Computed values

With RPBE//r²SCAN+rVV10, we obtain for the reaction Ru(EtCp)2 → Ru(EtCp)* + EtCp* (dissociative adsorption) on clean (0001) surface of Ru (surface cell area 1.01 nm²) (remark: not checked against measurements) a ΔE_rxn from the separated reactants to the product of -0.16 eV and a ΔE_rxn from the separated reactants to the product, at the most favourable site found of -0.36 eV.
Calculations on the reaction Si-Si + CH3OH → Si-OCH3 + H-Si of one molecule with one Si-Si bond in hydrogenated amorphous silicon carbide (a-SiC:H, 42 at.% H, Si40C44H60 cell) (one typical site, d(Si–Si) = 2.38 Å, attacked Si bound to 3 C + 1 Si, leaving Si to 3 C + 1 Si, ∠(attacked–leaving–neighbor) = 97°, 109°, 115°) with r²SCAN on r²SCAN+rVV10 geometries (remark: the same calculation in r2SCAN+rVV10 missed its lab check on reaction energies; the glass is a bond-switching model; other bonds change too) yield a ΔE_rxn (vs. free molecule + empty glass, negative = favourable) of 1.17 eV.
With ωB97M-V//r²SCAN+rVV10, we obtain for the ligand transfer O* + COF2 → O-COF* + F*, which hands F to a top Zr atom (originally bonded to 6 O) on bare (-111) surface of monoclinic ZrO2 (surface unit cell of 1.33 nm²) (remark: not checked against measurements; the ligand ends on another atom) a ΔE from the separated reactants to the product of -2.95 eV.
Calculations on the etch step (*N)2(*NH)GaF → the surface without it + GaF(g) (GaF leaving; once the site has reacted with 1 HF) on adsorbate-free GaN(10-10) (0.99 nm² supercell) with r²SCAN+rVV10 (remark: not checked against measurements) yield a reaction energy for infinitely separated products of 6.49 eV and an energy required to desorb the volatile reaction product of 2.90 eV.
With RPBE//r²SCAN+rVV10, we obtain for the etch step Br2(g) → Br (on 1 O) + Br (on 3 Y) (Br2 breaking its Br-Br bond) on clean bixbyite-type Y2O3(111) (1.94 nm² supercell) (remark: not checked against measurements) a reaction energy ΔEr (product relative to isolated reactants) of -1.09 eV.
With RPBE//rev-vdW-DF2, we obtain for BHI2* dissociation to BHI* + I* at the (110) surface of molybdenum (remark: not checked against measurements) a ΔEr (each adsorbed species calculated separately) of -3.17 eV.
Calculations on the reaction C2H2* → 2 CH* on Al/Cu-terminated θ-CuAl2(101) with rev-vdW-DF2 (remark: not checked against measurements) yield a ΔEr (each adsorbed species calculated separately) of 0.79 eV.
Calculations on the reaction C2H5* + H* → C2H6(g) (recombinative desorption) at two top atoms that face each other across a trough (Ga-C2H5 and As-H) on otherwise clean GaAs(110) surface (surface cell area 1.35 nm²) with ωB97M-V//r²SCAN+rVV10 (remark: not checked against measurements) yield an energy of reaction to the separated products of -0.54 eV, a reaction energy to the adsorbed products, before desorption of -0.86 eV and an E_des (product) of 0.31 eV.
Calculations on CH3CH2I* dissociation to C2H5* + I* at the (111) surface of copper with rev-vdW-DF2 (remark: not checked against measurements) yield a ΔEr (each adsorbed species calculated separately) of -0.65 eV.
With r²SCAN+rVV10, we obtain for the reaction Ga-O + H2O → Ga-OH + H-O of one molecule with one Ga-O bond in glassy InGaZnO4 (at a 1.87 Å Ga–O bond taken as representative, attacked Ga coordinated to 5 O, leaving O to 1 Ga, 2 Zn and 1 In at angles of 103°, 106° and 131° to the bond) (remark: this method missed its lab check on reaction energies; a learned potential made the glass; other bonds change too; the search is unsure in glasses with a metal; the attacked bond doesn't fully break) a ΔE_rxn (vs. free molecule + empty glass, negative = favourable) of 0.06 eV.
With rev-vdW-DF2, we obtain for the reaction CoCp2* → Co(Cp)* + (Cp)* on Co/Si-terminated CoSi(100) (remark: this method puts whole depositions too far uphill) a ΔEr (each adsorbed species calculated separately) of -1.90 eV.
Calculations on the etch step (*N)2(*NH)Sn(NH2) + HCl(g) → (*N)2(*NH)SnCl + NH3(g) (HCl replacing NH2; Sn in place of the reacting Si atom) on NH2/NH-terminated β-Si3N4(0001) (6.0 NH2/nm², 6.0 NH/nm²) (1.50 nm² supercell) with HSE06-D3(BJ)//r²SCAN+rVV10 with a ωB97M-V cluster correction (remark: not checked against measurements) yield a relative energy of the separated products (separated reactants = 0) of -1.00 eV, a ΔE_rxn from isolated reactants to adsorbed products (before desorption) of -1.06 eV and an energy required to desorb the volatile reaction product of 0.07 eV.
With rev-vdW-DF2, we obtain for the surface reaction CpHf(N(CH3)2)2(ads) → Hf(N(CH3)2)2(ads) + Cp(ads) on Hf/N-terminated HfN(100) (remark: this method puts whole depositions too far uphill) a ΔEr (each adsorbed species calculated separately) of 0.15 eV.
Calculations on the reaction of adsorbed cyclo[CCH2CH2CHCCHCH2CH] with adsorbed O to adsorbed cyclo[CCHCH2CHCCHCH2CH] and OH on Pt(111) with RPBE//rev-vdW-DF2 (remark: not checked against measurements) yield a ΔEr (each adsorbed species calculated separately) of -0.01 eV.
Calculations on CoCl2* → CoCl* + Cl* on Al/Co-terminated CoAl(110) with 5.5 preadsorbed C2H5 per nm² (0.91 nm² surface supercell) with RPBE//rev-vdW-DF2 (remark: this method puts whole depositions too far uphill; the layer rearranges into a higher form than its reference, and a lower one may exist; the program warned about an electronic state; the search may have missed a lower arrangement of the layer) yield a ΔEr (each adsorbed species calculated separately) of -0.99 eV.
With HSE06-D3(BJ)//r²SCAN+rVV10, we obtain for the reaction Cl* + H* → HCl(g) (recombinative desorption) at the two atoms of the upper terrace's last dimer (Ge-Cl and Ge-H) on otherwise H-covered Si(001)-2×1 with rebonded SB steps (4.73 nm² cell) (remark: not checked against measurements) an energy of reaction to the separated products of 2.15 eV.